Crystal & Space group & Functional & Remark & Mean electron mass [electron masses] \\
\hline
H$_2$HfSe & R3m & BLYP & doubtful & 0.36 \\
AgBr$_4$Cu$_2$K & I222 & DFT-HSE06 & - & 0.42 \\